Computed values

At the MACE-MPA-0 (machine-learned potential) level, VTaS4 (P2/c) shows an atomic volume of 18.6 Å³/atom.
At the optPBE-vdW level, MoCuSe₄ (P1) (67% unlike-species pairs, P1 ordering) (remark: doubtful: it includes the strain energy of another functional's geometry) shows a heat of formation of -0.12 eV per atom.
At the HSE06 level, AmOCl (P4/nmm) shows a magnetic moment of 2.00 μB per atom.
At the Stillinger-Weber (force field) level, Hg₈Se₃Te₅ (P3m1) shows a min. optical phonon freq. at Γ (imag. as negative) of 14.63 cm-1.
At the HSE06 level, TlFeRuTa (F4̄3m) (remark: doubtful) shows a calculated band gap of 0.81 eV.
According to SevenNet-0 (machine-learned potential), TlLi2BiCl6 (R-3) (at 0.5 GPa) has an atomic volume of 29.0 Å³/atom.
At the r2SCAN+D3(BJ) level, C₁₆H₂Br₂F₁₀N₄ (P1̄) (under an applied pressure of 4 GPa) shows a calculated band gap of 1.79 eV.
At the PET-OMat-S (machine-learned potential) level, RuTlCsBr₆ (P4/nmm) shows a highest Γ-point phonon frequency of the simulation cell of 228.7 cm-1 and an energy relative to the F4̄3m ordering of -5.085 meV per atom.
At the PET-OMat-S (machine-learned potential) level, PtZr₃Hf₃Sb₂ (P6̄2m) shows an atomic volume of 21.8 Å³/atom.
At the PET-OMat-S (machine-learned potential) level, Rb2Cu2HfTe4 (C2/m) (remark: without LO-TO splitting) shows an ω_max(Γ) of 159 cm-1.
According to TM, TiRh2Al (Fm-3m) has a heat of formation of -0.97 eV per atom.
In the lab, unstrained SnS (orthorhombic, distorted NaCl) shows a band gap of 1.09 eV (300 K, direct). At the PBEsol level, β-SnS (-1% equibiaxial strain in (010)) shows a calculated band gap of 0.00 eV.
At the HSE06+D3(BJ) level, C₄H₉NO₄Se (Pc) (remark: doubtful: the cell isn't fully relaxed) shows a calculated E_g (direct) of 5.341 eV and a hole effective mass m_h* harmonically averaged over directions of 2.411 m₀.
At the SevenNet-l3i5 (machine-learned potential) level, Cu₅Pt₃ (Cmmm) shows a Voigt–Reuss–Hill shear modulus of 53.92 GPa, a VRH Young's modulus of 146.0 GPa, a Poisson's ratio ν_H in the Hill approximation of 0.353, a v_L (polycrystal) of 4.123 km/s, a polycrystalline transverse sound velocity of 1.962 km/s and a Debye temperature Θ_D from the average sound velocity of 276.8 K.
At the LDA level, InHf₂Ge (P4/mmm) shows a calculated band gap of 0.00 eV.
According to r²SCAN, C₂H₈CaN₂O₄Te₂ (P2₁/c) (under an applied pressure of 8 GPa) has a calculated band gap of 3.13 eV.
According to vdW-DF-C09, Tl₄HClBr₂ (P2/m) has a hole effective mass m_h* harmonically averaged over directions of 0.456 m₀, a Voigt–Reuss–Hill shear modulus of 7.16 GPa, a VRH Young's modulus of 19.27 GPa, a Poisson's ratio ν_H in the Hill approximation of 0.346 and a v_L (polycrystal) of 2.101 km/s.
At the r²SCAN level, MoHf₄Si₃C₈ (P3m1) shows an electronic DOS in a window of about ±0.4 eV centered on the Fermi energy of 0.233 states/eV per atom.
At the TPSSh level, Sn2PtS3Se3 (P3m1) (+1% uniaxial strain along [1-100], other dimensions held) shows a calculated E_g (direct) of 1.815 eV.
According to HSE06+BSE, AgBC₄N₄ (P4̄3m) (-0.8% equibiaxial strain in (001)) has an exciton binding energy (lowest direct state) of 1.892 eV, an energy of the lowest optically active exciton of 4.351 eV, an absorption edge at α = 10 μm⁻¹ of 4.218 eV, a reflectance R at λ = 589 nm of 6.152 % and a real refractive index (589 nm) of 1.660.
Experimentally, CuRh2S4 (Fd-3m) has a band gap of 0 eV (a metal, no gap). At the HSE06 level, spinel CuRh2S4 (Fd-3m) shows a calculated band gap of 0.00 eV.
At the PBEsol level, Cd₃SeTe₂ (P3̄m1) shows an incompressibility of 61 GPa.
According to SevenNet-0 (machine-learned potential), Al₇Cu₂Nb₂Ta (Cm) (remark: without LO-TO splitting) has an ω_max(Γ) of 373 cm-1.
According to TM, Al₈Fe₄La (I4/mmm) ((001)-plane biaxial strain: -2.25%, cell clamped out of plane) has a magnetic moment of 0.44 μB per atom.
At the r²SCAN level, HgSr₂Ge (P4/mmm) (33% unlike-species pairs, P4/mmm ordering) shows an atomic volume of 29.8 Å³/atom.
According to r²SCAN, ψ-In₂Au₃ has a heat of formation of -0.22 eV per atom.
At the PET-OMat-S (machine-learned potential) level, PtNi₂IrSc₂ (C2/m) shows an atomic volume of 15.4 Å³/atom.
According to revPBE0, pyrochlore Pt₂Lu₂O₇ (-3.6% equibiaxial strain in (111)) has a calculated E_g (direct) of 4.410 eV and a 50th-percentile optical transition energy of 8.969 eV.
At the LAK level, YScSe (P4/nmm) (-1.6% biaxial strain in the (001) plane) shows an electronic DOS in a window of about ±0.2 eV centered on the Fermi energy of 0.696 states/eV per atom.
At the r²SCAN level, ZrTi₅VN₇ (R3m) shows a lattice parameter a of 3.020 Å, a lattice parameter c of 51.66 Å, a ρ of 5.854 g/cm3 and a mean nearest-neighbor separation of 2.121 Å.
According to PBEsol, Sn₂Hg₂S₃Te (P4mm) has an atomic volume of 24.1 Å³/atom.
According to r²SCAN, YScSb (I4/mmm) has an atomic volume of 25.8 Å³/atom.